| Compound | Space group | Case | Theory | Remark | Result |
|---|---|---|---|---|---|
| intermetallic FeRh2Al3(110) slab | P4/mmm | film 8.3 angstroms in thickness | PBEsol+DMFT | - | maximum long-time d-shell magnetic moment in the paramagnetic phase 1.763 Bohr magnetons; maximum equal-time d-shell moment 2.214 Bohr magnetons; quasiparticle mass renormalization 2.511 |
| CsHS | I4/m | Cl dopant on a S site, 1 out of 8 | DFT-HSE06 | doubtful: it includes the strain energy of another functional's geometry | energy of substitution 1.27 eV |
| intermetallic MgZrRhZn(110) slab | F-43m | film 6.8 angstroms in thickness | DFT-r2SCAN | - | theoretical band gap 0.00 eV |
| TaO2 (tantalum oxide) | I41/a | (110) facet, film 6.8 angstroms in thickness | DFT-r2SCAN | - | surface energy per unit area 1.01 J/m2 |
| NiC4N2H8O4 | C2/m | - | r2SCAN+rVV10 | - | mean interlayer distance 4.116 Å |
| Ga3AlPAs3 | Pc | neutral Ga self-interstitial, supercell of 32 atoms | DFT-PBEsol | - | theoretical ε(lowest unoccupied) − ε(highest occupied) 0.000 eV |
| VSnSe4 (vanadium tin selenide) | P-1 | - | r2SCAN+rVV10 | - | magnetic moment per atom 0.19 μB per atom |
| SiSe | Cmc21 | isolated sheet, number of layers: 2 | vdW-DF-cx | - | average electron effective mass 0.44 m_e |
| intermetallic MgNbCo2 | Fm-3m | - | DFT-HSE06 | - | magnetic moment per atom 0.61 μB per atom |
| intermetallic CeNi2Al3 | P6/mmm | - | DFT-PBEsol | - | mean density of states in a window of roughly ±0.4 eV centred on E_F 1.461 states/eV per atom |
| intermetallic Hf7Zr3 | Immm | - | DFT-PBEsol | - | formation energy per atom 0.04 eV per atom |
| VWTaC3 (vanadium tungsten tantalum carbide) | P3m1 | Ti dopant on a vanadium site, 1 out of 4 | DFT-r2SCAN | - | cell length a 3.078 Å; c 7.525 Å; mean dopant–neighbour distance over the 6 closest atoms 2.158 Å; relative change in mean atomic volume 1.157 % |
| MnAlSi | Pnma | neutral Si-on-Mn antisite, 24-atom cell | revTPSS | doubtful: the moment doesn't fit the electron count, so bands are partly filled on this k-mesh | theoretical ε(lowest unoccupied) − ε(highest occupied) 0.000 eV |
| intermetallic Fe5NiAl6(010) slab | Cmmm | film 6.0 angstroms in thickness | PBEsol+SOC | - | surface energy per unit area 2.40 J/m2 |
| V2Te9 (vanadium telluride) | C2/c | - | PBEsol+DMFT | - | maximum long-time d-shell magnetic moment in the paramagnetic phase 0.293 Bohr magnetons; maximum equal-time d-shell moment 1.904 Bohr magnetons |
| Pb2SnSe3 (lead tin selenide) | Cmmm | (100) facet, film 9.1 angstroms in thickness | DFT-HSE06 | - | electron affinity χ 3.53 eV |